## near-interface In vacancy at Al<sub>2</sub>O<sub>3</sub> on cation-terminated In<sub>0.5</sub>Ga<sub>0.5</sub>As(001), 6.4 Å into the In0.5Ga0.5As from interface 2, the lower cation-terminated (001) face of In0.5Ga0.5As against Al2O3, at a site bonded to 4 As
DFT-HSE06 results
remark: one site in one model; one charge is only metastable; the defect moves or rebonds away from this site; this method missed its lab check; includes rebonding
vertical trap level above E<sub>V</sub> of In<sub>0.5</sub>Ga<sub>0.5</sub>As, charge state +2 → +1: 0.34 eV
ionic relaxation energy in charge state +1 after a vertical transition from charge state +2: 0.63 eV
total mass-weighted displacement, +2/+1: 11.6 amu^½ Å